Q: What does DFT (LDA) give for Ru₂AlB₂ in Cmmm, #65?
A: The average DOS within approximately ±0.2 eV of the Fermi level is 0.338 states/eV per atom.

Q: What does DFT-r2SCAN give for FeCo₄Pt in F-43m, #216?
A: The average DOS within approximately ±0.2 eV of the Fermi level is 0.813 states/eV per atom, the spin polarization near EF is -67.10 %, the G_Hill is 77.06 GPa, the Young's modulus E in the Hill approximation is 206.1 GPa, the elastic modulus C11 is 302.5 GPa and the elastic modulus C12 is 164.9 GPa.

Q: What does DFT (LDA) give for La₂Al₂Pb₃Ge in P3m1, #156 (uniaxial strain ∥ [11-20]: +1.6%)?
A: The average DOS within approximately ±0.2 eV of the Fermi level is 0.551 states/eV per atom.

Q: What does BEEF-vdW give for TiSe3 in Cmcm (at 1 GPa)?
A: The average DOS within approximately ±0.2 eV of the Fermi level is 0.142 states/eV per atom.

Task: estimate the DFT-PBEsol result for CuZnF₅ in C2/m, #12.
Answer: average DOS within approximately ±0.2 eV of the Fermi level 0.182 states/eV per atom, spin polarization near EF 35.35 % and maximum atom-resolved spin moment 0.610 Bohr magnetons

Q: What does optB88-vdW give for Zr2Si in I4/mcm (+1.5% uniaxial strain along [001], other dimensions held)?
A: The average DOS within approximately ±0.2 eV of the Fermi level is 0.586 states/eV per atom.

Task: estimate the DFT-HSE06 result for Ti₃Ir in Immm, #71.
Answer: average DOS within approximately ±0.2 eV of the Fermi level 0.752 states/eV per atom, average Fermi velocity 3.517 10⁵ m/s, G_Hill 92.90 GPa, Young's modulus E in the Hill approximation 237.5 GPa, ΔE relative to Pm-3n -27.40 meV per atom and Voigt-Reuss-Hill Poisson ratio ν_VRH 0.278

Q: What does vdW-DF give for Ti₂Zr₂O in P4/mmm, #123?
A: The average DOS within approximately ±0.2 eV of the Fermi level is 1.124 states/eV per atom.

Task: estimate the MS1 result for TaC2 in P6/mmm (on the lattice of TaB2).
Answer: average DOS within approximately ±0.2 eV of the Fermi level 0.450 states/eV per atom and average Fermi velocity 8.391 10⁵ m/s

Task: estimate the DFT-r2SCAN result for LaCuPb in P6₃mc, #186 (+1.5% equibiaxial strain in (10-10), other strain components zero).
Answer: average DOS within approximately ±0.2 eV of the Fermi level 0.208 states/eV per atom, E(ε) − E(0) 5.022 meV per atom and mean in-plane stress (negative in compression) 2.029 GPa

Task: estimate the DFT-r2SCAN result for Mo₂IrCo₅ in Amm2, #38 (+2.25% [010]/[100] shear strain).
Answer: average DOS within approximately ±0.2 eV of the Fermi level 0.577 states/eV per atom, spin polarization near EF 16.96 %, maximum atom-resolved spin moment 1.144 Bohr magnetons, E(ε) − E(0) 2.091 meV per atom and shear stress 2.459 GPa

Task: estimate the v2-sregTM result for SnGe3Pb6 in I-4m2 (+1.5% biaxial strain in the (001) plane).
Answer: average DOS within approximately ±0.2 eV of the Fermi level 0.229 states/eV per atom

Task: estimate the WC result for PdPt2NiGe2 in P3m1.
Answer: average DOS within approximately ±0.2 eV of the Fermi level 0.379 states/eV per atom

Q: What does DFT-PBEsol give for Hf₃Ni₂Si₃Ge in Cm, #8?
A: The average DOS within approximately ±0.2 eV of the Fermi level is 0.329 states/eV per atom.

Q: What does DFT-r2SCAN give for LaFeCuAl5 in Imm2 (+6.75% shear strain between [001] and [010])?
A: The average DOS within approximately ±0.2 eV of the Fermi level is 0.477 states/eV per atom, the E(ε) − E(0) is 13.39 meV per atom and the shear stress is 3.620 GPa.

Q: What does vdW-DF-cx give for Ti₂CSn MAX phase?
A: The average DOS within approximately ±0.2 eV of the Fermi level is 0.469 states/eV per atom.

Q: What does DFT (LDA) give for Ca₃LaSe₄ in Cmmm, #65 (uniaxial strain ∥ [010]: -2.25%)?
A: The average DOS within approximately ±0.2 eV of the Fermi level is 0.275 states/eV per atom.

Task: estimate the r2SCAN+SOC result for zirconium monoboride (ZrB) in Pnma, #62 (lattice parameters set to TiB values).
Answer: average DOS within approximately ±0.2 eV of the Fermi level 0.497 states/eV per atom

Q: What does DFT (LDA) give for ZrPtSe₃Te in Cm, #8 (P = 1.5 GPa)?
A: The average DOS within approximately ±0.2 eV of the Fermi level is 0.266 states/eV per atom.

Q: What does DFT-HSE06 give for Ti3Mo4 in I4/mmm?
A: The average DOS within approximately ±0.2 eV of the Fermi level is 0.735 states/eV per atom, the G_Hill is 87.83 GPa, the Young's modulus E in the Hill approximation is 227.7 GPa, the elastic modulus C11 is 390.2 GPa, the elastic modulus C12 is 96.09 GPa and the elastic modulus C13 is 112.2 GPa.

Task: estimate the rVV10 result for MnOBr in Pmmn, #59.
Answer: average DOS within approximately ±0.2 eV of the Fermi level 0.349 states/eV per atom, spin polarization near EF 99.91 % and maximum atom-resolved spin moment 3.447 Bohr magnetons

Task: estimate the optB88-vdW result for Nb₄InGaC₂ in P-6m2, #187 ((0001) plane strained biaxially by -0.8%).
Answer: average DOS within approximately ±0.2 eV of the Fermi level 0.453 states/eV per atom

Q: What does DFT-r2SCAN give for Y3VO6 in R3 (remark: doubtful: the run may have ended in a false, metastable or unconverged electronic or spin state)?
A: The average DOS within approximately ±0.2 eV of the Fermi level is 0.535 states/eV per atom and the spin polarization near EF is 100 %.

Task: estimate the MS1 result for Zr₂PdSi₂ in Immm, #71 (uniaxial strain ∥ [010]: +2%).
Answer: average DOS within approximately ±0.2 eV of the Fermi level 0.560 states/eV per atom, E(ε) − E(0) 4.255 meV per atom and applied uniaxial stress (σ > 0 for tension) 4.036 GPa